First-principles data

We ran r²SCAN on Mg6PtAg (R-3m) and found that its energy width ΔE of the hyperbolic window is 0.00 eV and its average interband ε₂ between 800 and 2500 nm is 18.